Bi$_{2}$HfMgNi$_{2}$ (No. 122); DFT-r2SCAN; mean Mg Bader volume: 6.4 Å3; mean Hf Bader volume: 15.6 Å3; mean Ni Bader volume: 18.0 Å3; mean Bi Bader volume: 30.5 Å3
CoCuGaSc (No. 216); DFT-r2SCAN; mean Sc Bader volume: 10.2 Å3; mean Co Bader volume: 15.5 Å3; mean Cu Bader volume: 15.3 Å3; mean Ga Bader volume: 16.0 Å3
AgF$_{9}$Xe (No. 87); r2SCAN+rVV10; VB1–VB2 splitting: 0.09 eV
Ce$_{2}$HfN$_{6}$Sr$_{3}$ (No. 12); DFT-r2SCAN; mean Sr Bader volume: 17.1 Å3; mean Ce Bader volume: 16.8 Å3; mean Hf Bader volume: 11.6 Å3; mean N Bader volume: 16.2 Å3
La$_{2}$Rh$_{2}$Sb (No. 127); DFT-r2SCAN; absorption cross section per particle volume (C$_{abs}$/V) for a small sphere immersed in water, 400 to 700 nm: 14 μm²/μm³; absorption cross section per particle volume (C$_{abs}$/V) for a small sphere immersed in water, 700 to 1350 nm: 5.5 μm²/μm³
Ti2Nb5 (I4/mmm); DFT-r2SCAN; worst-axis ρ$_{0λ}$: 18.8 ×10⁻¹⁶ Ω m²
Ag$_{5}$La$_{5}$Zn$_{2}$ (No. 12); DFT-r2SCAN; E$_{f}$: -0.3 eV/atom
Cu$_{2}$Ti$_{3}$Zn$_{3}$ (No. 71); DFT-r2SCAN; worst-axis ρ$_{0λ}$: 32.8 ×10⁻¹⁶ Ω m²
C10H15Cl (P-1); r2SCAN+rVV10; calculated direct gap E$_{g}$^dir: 5.71 eV
Fe$_{4}$RuTa$_{5}$ (No. 123); DFT-r2SCAN; volume: 15 Å³/atom
ordered SrRh$_{2}$Sn$_{0.5}$Ge$_{1.5}$ (No. 115); DFT-r2SCAN; CIELAB lightness L*: 78; redness (a*): 1; CIELAB b*: 7; C* (CIELAB color): 7
CP$_{2}$Sc$_{6}$ (No. 14); DFT-r2SCAN; volume: 19 Å³/atom
Cl$_{4}$Cs$_{6}$Po (No. 63); r2SCAN+rVV10; Po-site V$_{zz}$: -21.4 ×10²¹ V/m²; electric field gradient asymmetry η at the polonium nucleus: 0.10
O3-NaO$_{2}$Rh; DFT-r2SCAN; bulk modulus B$_{0}$: 135 GPa
As$_{4}$Ni$_{3}$PdTiZr$_{2}$ (No. 6); DFT-HSE06; calculated band gap E$_{g}$: 0.0 eV
YCuAg2 (Cmcm); DFT-r2SCAN; Drude plasma frequency: 4.79 eV; rms Fermi velocity ⟨v_F²⟩^(1/2): 5.93 ×10⁵ m/s; ρλ: 13.6 ×10⁻¹⁶ Ω m²; lowest plasma frequency ω$_{p}$: 3.29 eV; maximum plasma energy ħω_p: 5.73 eV; ρ$_{0λ}$ along the best axis: 10.5 ×10⁻¹⁶ Ω m²